Calculated properties

Ti₄WRu₅ [P4/mmm, No. 123] / DFT-r2SCAN / shear modulus 117 GPa / tensile modulus 303 GPa / negative ratio of transverse to axial strain 0.30 / ρ_calc 10.1 g/cm^3 / B 249 GPa / universal anisotropic index 0.12
Cr₃As [Pm3̄n, No. 223] / DFT-r2SCAN / shear modulus 79.1 GPa / tensile modulus 153 GPa / negative ratio of transverse to axial strain -0.03 / ρ_calc 7.31 g/cm^3 / B 47.7 GPa / universal anisotropic index 0.01
MgTi₂NiPt₂Zn₂ [P4̄m2, No. 115] / DFT-r2SCAN / shear modulus 50.5 GPa / tensile modulus 137 GPa / negative ratio of transverse to axial strain 0.35 / ρ_calc 10 g/cm^3 / B 157 GPa / universal anisotropic index 6.5
Sc2Pd3Cu2 [C2/m] / DFT-r2SCAN / shear modulus 44.9 GPa / tensile modulus 121 GPa / negative ratio of transverse to axial strain 0.35 / ρ_calc 8.25 g/cm^3 / B 131 GPa / universal anisotropic index 1.7